Calculations on bis(ethylbenzene)molybdenum adsorbed on a full inhibitor layer of butylphosphonic acid (bound by BuPO3H2 + OH* → PC4H10O3* + H2O; 5.4 per nm²) on amorphous Al2O3 surface bearing 7.2 OH groups per nm² (1.11 nm² of surface per supercell) with transition-state theory on rev-vdW-DF2//r2SCAN+rVV10 (remark: not checked against measurements; crowded by its periodic images; one patch of a glass that a learned potential made; the reference layer relaxed to a lower form; the slab has a lower form; with estimated vibrations) yield a Arrhenius activation energy of molecular desorption (250 °C) of 0.59 eV, a log10 of the rate constant of molecular desorption in s⁻¹ (150 °C) of 11.4 and a log10 of the rate constant of molecular desorption in s⁻¹ (250 °C) of 12.8.
With DFT (LDA), we obtain for monoclinic (P21/c) HfO2 with Y on 6.25% of the cation sites and compensating vacancies on 1.56% of the O sites (stress-free, one quasi-random Hf30Y2O63 cell) a mean static permittivity (at fixed strain) of 17.3, a lowest principal static permittivity (at fixed strain) of 14.3, a middle principal static permittivity (at fixed strain) of 17.9 and a highest principal static permittivity (at fixed strain) of 19.5.
Calculations on Ge–Sn bond cleavage in Ge(OH)3-SnH3 (a cluster model of GeSn) by OH⁻ in aqueous solution (microsolvated by 3 extra waters, 1 mol/L etchant, associative route) with r2SCAN-D4/SMD//B3LYP-D4 (remark: this method missed its lab check) yield a Gibbs energy of the reactant complex relative to the separated reactants (25 °C) of 2.2 kJ/mol, a Gibbs energy of the first transition state relative to the separated reactants (Ge-O forms, 25 °C) of 26.7 kJ/mol, a Gibbs energy of the first intermediate relative to the separated reactants (adduct, 25 °C) of 12.5 kJ/mol, a Gibbs energy of the second transition state relative to the separated reactants (Ge-Sn breaks, 25 °C) of 40.9 kJ/mol, a Gibbs energy of the second intermediate relative to the separated reactants (with the bond broken and a new group on the center, 25 °C) of 21.3 kJ/mol and a Gibbs energy of the third transition state relative to the separated reactants (H transfer, 25 °C) of 56.9 kJ/mol.
Calculations on interstitial Ar in alpha-GeTe (R3m) with r2SCAN+rVV10 with HSE06 band edges (remark: the carriers may be the host's own; a charge may not be stable; a lower state may be missing; the guest may have taken a host atom's site; a further charge may be stable; this method missed its lab check) yield a highest stable charge of 0.00 e and a lowest stable charge of -2 e.